Calculated properties

We ran rev-vdW-DF2 on the band of the antisymmetric Si-O stretch of O bonded to Hf and two Si (the higher in wavenumber of 2 such; one mode per cell) at the reacting site after the step HfCl4 → HfCl3* + Cl* on bare α-quartz SiO2(0001), closed by siloxane bridges (A_cell = 1.4 nm²) (remark: the product may have lower forms) and found that its mean length of the bonds involved in the stretch is 1.641 Å.
We ran ωB97M-V/SMD//B3LYP-D4 on the first transition state (TS1) for OH⁻ attack on B(OH)2-OB(OH)2 (a cluster representing B2O3) leading to B–O bond rupture in water (3 further explicit waters, etchant at 1 mol/L, associative path; at this point: B-O forms and H transfer) and found that its WBI(B–O_leaving) is 0.85, its partial charge on the central B from IAO population analysis is 0.92 e, its charge of the departing O atom in the intrinsic atomic orbital basis is -0.74 e and its Wiberg bond index (WBI) for the incipient B–O bond is 0.31.